Computed values

Within GGA-PBE, tetragonal ordered Al0.5In0.5 (101) in P4/mmm, #123 (slab thickness = 5.1 Å) is found to have a γ_surf of 0.4 J m⁻².
Cu2InAlO4 in P-3m1 was studied in MACE-MPA-0+D3(BJ) (machine-learned potential), where its G_VRH equals 42.39 GPa, its Young's modulus (Voigt–Reuss–Hill average) equals 115.3 GPa, its C11 equals 180.9 GPa, its C12 equals 81.23 GPa, its C13 equals 95.97 GPa and its C33 equals 416.1 GPa.
Within r²SCAN, the (100) surface of HfO2 in C2/m (6.3 Å film) is found to have a conduction band minimum below the vacuum level of 2.2 eV. As measured, HfO2 (phase not stated) has an electron affinity of 2.5 eV.
Within PBE+D3(BJ), a neutral selenium interstitial (Se_i) in trigonal ordered In0.75Ga0.25Te0.25Se0.75 in P3m1, #156 (relative to the pure elements, supercell of 32 atoms) is found to have a formation energy of 1.4 eV.